Q: What does DFT (PBEsol) give for dihafnium sulfide [Cmcm] (remark: doubtful: the average over energy may be far from the value at the Fermi level itself, and can even change the other way)?
A: The density of states within about 0.4 eV of the Fermi level is 0.470 states/eV per atom.

Q: What does TM give for a neutral C vacancy (site 2 of 3) in Zr4V2C3N3 [P3m1] (36-atom cell) (remark: doubtful)?
A: The density of states within about 0.4 eV of the Fermi level is 0.439 states/eV per atom, the spin polarisation near the Fermi level is 25.83 %, the net spin moment of the cell is 5.405 μB and the largest spin moment on one atom is 1.500 μB.

Task: estimate the DFT-LDA result for Al₃Pt₂Ba₂ [C2/m].
Answer: density of states within about 0.4 eV of the Fermi level 0.585 states/eV per atom

Task: estimate the HSE06 hybrid DFT result for ordered Sn₀.₁₂₅Ge₀.₇₅Si₀.₁₂₅ [Cm].
Answer: density of states within about 0.4 eV of the Fermi level 0.024 states/eV per atom

Task: estimate the r2SCAN+SOC result for Ga₂Zr₂Hf [P4/mbm].
Answer: density of states within about 0.4 eV of the Fermi level 0.965 states/eV per atom

Task: estimate the r2SCAN meta-GGA result for Cu₄RhNb [F4̄3m].
Answer: density of states within about 0.4 eV of the Fermi level 0.368 states/eV per atom

Q: What does DFT (PBEsol) give for neutral antisite Al on the Co sublattice (site 3 of 3) in Al₆PtCo₅ [Cmmm] (calculated in a cell of 36 atoms)?
A: The density of states within about 0.4 eV of the Fermi level is 0.488 states/eV per atom, the spin polarisation near the Fermi level is 16.62 %, the net spin moment of the cell is 4.526 μB and the largest spin moment on one atom is 0.459 μB.

Task: estimate the OFR2 result for Se replacing Te in Ti₃Te [P1] (1 of 8 replaced).
Answer: density of states within about 0.4 eV of the Fermi level 0.870 states/eV per atom

Q: What does r2SCAN meta-GGA give for S substituting for N in U2N2Te [I4/mmm] (1 in 10)?
A: The density of states within about 0.4 eV of the Fermi level is 0.683 states/eV per atom, the spin polarisation near the Fermi level is 99.60 %, the net spin moment of the cell is 21 μB and the largest spin moment on one atom is 2.154 μB.

Task: estimate the rSCAN result for W₃PN₂ [P6̄2c].
Answer: density of states within about 0.4 eV of the Fermi level 0.480 states/eV per atom

Task: estimate the HSE06 hybrid DFT result for Pt replacing Al (site 4 of 7) in Al₄Mo [Cm] (1 of 24 replaced).
Answer: density of states within about 0.4 eV of the Fermi level 0.274 states/eV per atom

Q: What does DFT-LDA give for Rh replacing W in WC-type tungsten mononitride (1 of 18 replaced)?
A: The density of states within about 0.4 eV of the Fermi level is 0.445 states/eV per atom.

Task: estimate the DFT (PBEsol) result for orthorhombic platinum silicide [Pnma].
Answer: density of states within about 0.4 eV of the Fermi level 0.245 states/eV per atom

Task: estimate the DFT (PBEsol) result for VTiNb₂S₂O₆ [Amm2].
Answer: density of states within about 0.4 eV of the Fermi level 0.412 states/eV per atom, spin polarisation near the Fermi level 67.76 %, highest zone-centre vibration of the computed cell 670.4 cm⁻¹ and largest spin moment on one atom 1.244 μB

Task: estimate the r2SCAN meta-GGA result for the neutral N vacancy in Y₄CNS₂ [P3̄m1] (calculated in a cell of 32 atoms).
Answer: density of states within about 0.4 eV of the Fermi level 0.287 states/eV per atom

Task: estimate the BEEF-vdW result for Ge replacing C (site 5 of 6) in Nb₃Ta₂HfC₆ [P3m1] (1 of 24 replaced).
Answer: density of states within about 0.4 eV of the Fermi level 0.318 states/eV per atom